PBEsol on r2SCAN+rVV10 geometries gives a vacuum-separated Hf₀.₅Zr₀.₅O₂ (211) slab containing 5 cation planes and constructed from the antipolar orthorhombic structure (space group Pbca) (3 HF adsorbed on each side of the slab per 90 Å² cell, Hf and Zr on alternating planes, indexed to a 10.0 × 5.2 × 5.1 Å bulk cell) (remark: not checked against measurements; sensitive to the arrangement of H) a magnitude of the difference between its faces' vacuum levels of 0.66 eV.
r2SCAN+rVV10 predicts that the removal of one surface atom as Rh(g) on rhodium (100) surface, bare before adsorption, with 27.9 × 10¹⁴ H atoms/cm² adsorbed (1.15 nm² surface cell) (remark: not checked against measurements; an upper bound; r2SCAN+rVV10's magnetism here may be an artefact) has a removal energy (at the easiest site found, with any ligands taken from the surface) of 7.80 eV.
DD-r2SCAN predicts that Te on O's site in alpha-Al2O3 [R-3c] (net spin 1 μB at charge +1 and 0 μB at charge 0) (remark: such values missed their lab check) has a vertical emission energy if radiative (electron capture at charge +1) of 3.95 eV, a vertical photoionization energy (electron release from charge 0) of 6.80 eV, a vertical emission energy if radiative (hole capture at charge 0) of 3.35 eV and a vertical photoionization energy (hole release from charge +1) of 6.20 eV.
RPBE predicts that 3-atom iridium cluster on the (111) surface of aluminum (best structure found, including reacted configurations) (remark: the same calculation in r2SCAN+rVV10 missed its lab check; it reacts with the surface, and a lower structure may well be missing) has a binding energy per atom against isolated adatoms (positive if bound) of 0.33 eV.